Within HISS, an O vacancy near the interface of a Hf0.5Zr0.5O2 and SiO2 bilayer on Si(001), Hf0.5Zr0.5O2 outermost (0.9 Å into the amorphous Hf0.5Zr0.5O2 from interface 3, the second interface of SiO2 with Hf0.5Zr0.5O2, at a site bonded to 1 Si + 2 Zr, Fermi level at the VBM of Si, against O2 molecules) (remark: one site in one model; includes a wider rearrangement of the stack; not converged with the cell's size; a lower structure may be missing; not checked against measurements) is found to have an E_f (q = +2) of 4.65 eV. N occupying the oxygen site in a-InGaZnO4 (at an O site originally bonded to Ga at 1.92 Å, Zn at 2.00 Å, Ga at 2.11 Å, In at 2.25 Å, Fermi level at the conduction band minimum, against ½N2 and ½O2) was studied in HSE06 (relaxed in HSE06) (remark: a learned potential made the glass; not checked against measurements, and a related check on crystals missed; one site in one model), where its E_f (q = +1) equals 5.77 eV, its E_f (q = 0) equals 4.88 eV and its E_f (q = -1) equals 3.69 eV. Within HSE06 ΔSCF, an O atom (bonded to 3 Al at 1.76 to 1.88 Å; 4.9 Å into the amorphous Al2O3 from the interface) in a stack of Al2O3 on As-terminated In0.5Ga0.5As(001) (remark: atoms' shifts narrowly missed their lab check; one small model of the interface; the alloy is an ordered stand-in) is found to have an EB − ⟨EB⟩ for O 1s (average taken inside the amorphous Al2O3) of -0.61 eV. Within HSE06 on r2SCAN+rVV10 geometries, Si-doped t-HfO2 (P42/nmc, 6.25% Si on cation sites) (on a (111) polar-phase template at 0% epitaxial strain, in its own energetically favored orientation, one Hf30Si2O64 quasirandom configuration) (remark: not checked against measurements; the tetragonal cell is distorted, and is tetragonal only on average) is found to have a highest occupied state relative to that of the polar Pca2_1 film (anion alignment) of -0.13 eV and a CBM relative to the polar Pca21 film's CBM, anion-aligned of 0.06 eV. A Si dangling bond (backed by three Si, a centre of the Pb family) near the interface of Si(001)/SiO2 system (0.9 Å into the Si from interface 1, total charge +1, reaction: Si-H + H in a bond of the channel → bare Si + H2) was studied in r2SCAN + transition-state theory with a kT/h prefactor (remark: one path at one site in one model; the H2 is bound to the site; may include a change elsewhere in the stack; the same calculation in HSE06 missed its lab check), where its log10 kf (kf in s⁻¹, ZPE-corrected) at 125 °C equals 0.3, its log10 kf (kf in s⁻¹, ZPE-corrected) at 400 °C equals 5.7, its log10 of the reverse-reaction rate per second with zero-point vibrational energy correction, 125 °C equals 10.9 and its log10 of the reverse-reaction rate per second with zero-point vibrational energy correction, 400 °C equals 12.0. Substitutional selenium (SeSi) in Si (elemental silicon) (charge +1, spin 1/2, about Td symmetry, nucleus: Si with 4 Si at 2.36 Å, 5.83 Å from the atom with the most spin, mean of 12 alike) was studied in PBEsol on HSE06 geometries, where its N↑ − N↓ in the atom's Voronoi cell equals 0.006 electrons. Within ωB97X-D3(BJ), the activated complex through which CH4 oxidatively adds to RhCl(CO) in the gas phase to yield RhH(CH3)Cl(CO) (triplet PES) is found to have an imaginary frequency ν‡ (absolute value) of 217 cm⁻¹, a Hirshfeld fragment charge (first reactant) of 0.06 e and an α minus β electron population on the first reactant's atoms of 1.75. Within r2SCAN-D4//ωB97X-D3(BJ), electron ionization of gaseous Rh(CO)2(NO) with neutral loss of Rh(CO)2 to leave NO⁺ and 2 free electrons (remark: not checked against measurements) is found to have a thermochemical threshold at 0 K of 11.91 eV. Within DFT-HSE06, Si on Ti's site in a stack of monoclinic HfO2(010) between TiN(001) electrodes with 3.7 more O per nm² (in the electrode's outer plane at interface 1, at a site bonded to 5 N + 1 O, 9.4×10¹³ per cm²) (remark: one site in one model; only its sign was checked against measurements) is found to have a Δφbn (positive if EWF rises) of -0.07 eV. the reaction Al(CH3)2* + TaBr5* → Al(CH3)2Br* + TaBr4* on Al-terminated Al3Ta(110) was studied in RPBE//rev-vdW-DF2 (remark: a lower minimum lies just before the saddle), where its activation energy Ea (reference: reactants adsorbed separately) equals 0.17 eV. Si• with Ge, O and Si back bonds near the interface of HfO2/SiO2 on Si0.75Ge0.25(001) coherently strained to Si (0.6 Å into the Si0.75Ge0.25 from interface 1, the upper (001) face of Si0.75Ge0.25 against SiO2, total charge 0, reaction: Si-H + NH3 → Si-NH2 + H2) was studied in DFT-r2SCAN (remark: one path at one site in one model; an end point may not be fully relaxed; not checked against measurements), where its activation energy of the forward reaction equals 3.70 eV. Within HSE06 on r2SCAN+rVV10 geometries, Hf0.5Zr0.5O2 in the orthorhombic Pbcn structure with 3.12% Te substitution on the cation sublattice (relaxed lattice parameters and positions (zero stress), one Zr16Hf15TeO64 SQS, no configurational averaging) (remark: not checked against measurements) is found to have an offset of the highest occupied level from that of the polar Pca2_1 phase, aligned at the anions of 0.01 eV and an E_CBM − E_CBM(polar Pca21 phase), aligned at the anions of 0.07 eV. An In atom (bonded to 5 O; 3.85 Å from the defect) at an O vacancy holding one H (charge +1; as H on metal; the missing O was bonded to 1 In, 2 Ga and 1 Zn; nearest metals Ga at 1.8 Å, Ga at 2.1 Å, In at 2.2 Å, Zn at 2.4 Å and Zn at 3.6 Å) in amorphous mixed oxide of indium, gallium and zinc in the atomic proportions 1:2:1 was studied in HSE06 on r2SCAN geometries (remark: such values missed their lab check, which had only other elements; a learned potential made the glass), where its C_Q(¹¹⁵In) equals 255 MHz. the gas-phase dissociative ionization e⁻ + Ir(thd)(CO)2 → Ir(thd)(CO)⁺ + CO + 2 e⁻ (thd: 2,2,6,6-tetramethyl-3,5-heptanedionato) was studied in r2SCAN-D4//ωB97X-D3(BJ) (remark: not checked against measurements; includes a large, rough spin-orbit shift), where its thermochemical threshold at 0 K equals 10.52 eV. Within harmonic transition-state theory on r2SCAN+rVV10//rev-vdW-DF2, the MoO(OH)Br2* + H* → MoOBr2* + H2O* step on the (110) surface of Mo (remark: the same calculation in rev-vdW-DF2 missed its lab check on barriers; only an estimate, as no saddle converged; further bonds break past the saddle) is found to have a lg(kf/s⁻¹) at 200 °C, site-normalised, unit coverages of -3.2, a lg(kf/s⁻¹) at 300 °C, site-normalised, unit coverages of -0.4, a lg(kf/s⁻¹) at 400 °C, site-normalised, unit coverages of 1.6 and a 300 °C reverse rate constant per site at unit coverages, log10(k/s⁻¹) of 11.7. an N(Si)2 dangling-bond defect near the interfaces of Si3N4 with the polar faces of Al0.25Ga0.75N (4.8 Å into the amorphous Si3N4 from interface 2, the N face, (000-1), of Al0.25Ga0.75N against Si3N4, total charge 0, reaction: N• + H2 → N-H + H) was studied in DFT-HSE06 (remark: one path at one site in one model; not checked against measurements), where its IS energy referenced to the separated reactants, neutral dangling bond and gas-phase H2 equals 0.48 eV, its ETS − E(DB⁰) − E(H2, gas) equals 0.55 eV, its final-state energy, EFS, with the bare neutral dangling bond and H2 in the gas phase as the energy zero equals 0.04 eV and its reaction energy from isolated reactants to isolated products equals -0.21 eV.